DFT results

[LDA] trigonal Pb5SnS5Te in P3m1, neutral antisite tin on the lead sublattice (SnPb) (site 5 of 5), 36-atom cell, from the pure elements (remark: doubtful: it includes the strain energy of another functional's geometry): ΔEf = 0.18 eV
[HSE06] Ta2Au in Fmmm, (100) surface, 9.1 Å film: electronic density of states near the Fermi level (within about 0.2 eV) = 0.649 states/eV per atom
[HSE06] Sr2PdTeO6 in C2/m, Se substituting for Te, 25% Se: theoretical maximum gap around the Fermi energy = 2.870 eV, theoretical energy gap between occupied and unoccupied states = 2.870 eV
[r²SCAN+rVV10] hexagonal lithium manganese borate, palladium replacing lithium (PdLi), 1 in 6 (remark: not the ground state): substitutional energy = 5.02 eV
[HSE06] monoclinic indium aluminum phosphide In2AlP3 in Pm, neutral vacant phosphorus site (VP) (site 6 of 6), 24-atom cell, from the pure elements (remark: doubtful: it includes the strain energy of another functional's geometry): ΔEf = 3.52 eV
[HSE06] tetragonal indium tin telluride In4SnTe5 in I4/mmm: electronic density of states near the Fermi level (within about 0.2 eV) = 0.452 states/eV per atom
[GFN1-xTB (tight binding)] orthorhombic NbW3S6Se2 in Imm2, molybdenum replacing tungsten (MoW) (next to 6 S), 1 in 6: electronic density of states near the Fermi level (within about 0.4 eV) = 0.445 states/eV per atom
[r²SCAN] rhombohedral hafnium zirconium niobium nitride Hf3Zr3NbN8 in R-3m, neutral hafnium interstitial (Hf_i), 30-atom cell, from the pure elements (remark: doubtful): ΔEf = -3.04 eV